DFT results

crystal; space group; method; shear modulus [GPa]; Young's modulus [GPa]
MnCoAl; P4mm; r2SCAN meta-GGA; 90; 215
CaFeAs2; P21/m; DFT (PBEsol); 46; 112
Mg4MnBi2Te2; P3m1; r²SCAN+rVV10; 12; 32
As4Te4; P21/c; r²SCAN+rVV10; 8; 20